Calculated properties

a free-standing (110) film of 8 cation layers cut from monoclinic (P21/c) HfO2 (with 3 H2O taken up on each face per 38 Å² cell) was studied in r²SCAN on r²SCAN+rVV10 geometries (remark: not checked against measurements), where its energy with respect to the bulk monoclinic (P21/c) phase and isolated H$_2$O at 0 K equals -96.1 meV per cation. the dissociation of adsorbed AlClI$_3$ into adsorbed AlI$_3$ and Cl on the Al/Ir-terminated IrAl(110) surface was studied in harmonic transition-state theory on rev-vdW-DF2 (remark: this method missed its lab check on barriers; a bond is so stretched that an adsorbate may be little more than its pieces; the path may rise further; the barrier may be far too high, as the path may not begin at the reactant's lowest pose; only an estimate, as no saddle converged), where its log10 of the rate constant of the forward reaction in s⁻¹ at 200 °C equals -3.0, its log10 of the rate constant of the forward reaction in s⁻¹ at 300 °C equals -0.4 and its log10 of the rate constant of the forward reaction in s⁻¹ at 400 °C equals 1.5. Within HSE06-D3(BJ)//r²SCAN+rVV10, the reaction Si-H* + Mo(cht)(CO)3 → Si-Mo(CO)3(cht·H)* (Mo(cht)(CO)3 = tricarbonyl(cycloheptatriene)molybdenum) on Si(100)-(2×1) with two H per dimer, one on each dimer atom (simulation cell cross-section 1.18 nm²) (remark: r2SCAN+rVV10 missed its lab check on barriers) is found to have a ΔE‡ (from the adsorbed state) of 1.02 eV and a ΔE‡ relative to the separated reactants of 0.35 eV. An O atom (bonded to 2 In, 1 Ga and 1 Zn; 3.99 Å from the defect) at an O vacancy holding one H (charge +1; as H on metal; the missing O was bonded to 2 Ga and 1 Zn; nearest metals Zn at 2.2 Å, Ga at 2.2 Å, Ga at 2.4 Å, Zn at 2.8 Å and Ga at 3.2 Å) in amorphous InGaZnO4 was studied in HSE06 on r²SCAN geometries (remark: such values missed their lab check; a learned potential made the glass), where its nuclear quadrupole coupling constant C_Q of ¹⁷O equals 2.52 MHz. adsorbed Al(C$_2$H$_5$)(acac) on the mixed Al/Co-terminated CoAl(110) surface (acac: acetylacetonate) was studied in RPBE//rev-vdW-DF2 (remark: the same calculation in rev-vdW-DF2 missed its lab check; the program warned about an electronic state), where its formation energy relative to Al(s), CH$_4$(g), H$_2$O(g) and H$_2$(g) equals 6.00 eV. Within DLPNO-CCSD(T)/CBS//B3LYP-D4 plus ωB97M-V/SMD solvation, acid hydrolysis of the Si–C bond in the low-k organosilicate cluster model Si(CH$_3$)$_3$-CH$_3$ by aqueous H$_3$O⁺ (explicit solvation by 3 extra waters, 1 molar etchant, dissociative channel) (remark: this method missed its lab check; probably too high, as the hydronium must stay beside the bond) is found to have a ΔG of the reactant complex vs. separated reactants (25 °C) of 34.8 kJ mol⁻¹, a Gibbs energy of the first transition state relative to the separated reactants (Si-C breaks and H transfer, 25 °C) of 166.1 kJ/mol, an intermediate-state free energy ΔG measured from the separate reactants at 25 °C (bond ruptured, nothing bound in its place) of 137.2 kJ mol⁻¹, a relative Gibbs energy of TS2 (Si-O formation and H transfer, 25 °C, separated reactants = 0) of 144.8 kJ mol⁻¹ and a ΔG$_{PC}$ relative to isolated reactants (T = 25 °C) of -51.1 kJ mol⁻¹. Within DFT-r2SCAN, GaAs in F$\bar{4}$3m, No. 216 ([111] tensile deformation with full transverse and shear relaxation) is found to have a Ga-As bond length (most elongated bond of this type) under a tensile strain of 12.5% of 2.725 angstrom, a Ga-As bond length (most elongated bond of this type) under a tensile strain of 15% of 2.814 angstrom and a Ga-As bond length (most elongated bond of this type) under a tensile strain of 17.5% of 2.913 angstrom. Within r²SCAN on HSE06 geometries, the point defect $\mathrm{B_{i}}$ in 4H-SiC (4H polytype, charge +2, spin 1/2, about C3v symmetry, nucleus: C with 4 Si at 1.87 to 1.89 Å, 2.92 Å from the atom with the most spin, mean of 3 alike) (remark: in a test radical the isotropic part was over 25% off the all-electron value) is found to have a ¹³C Fermi contact term a of 7.27 MHz and a ¹³C anisotropic hyperfine parameter b (A∥ = a + 2b) of 1.60 MHz.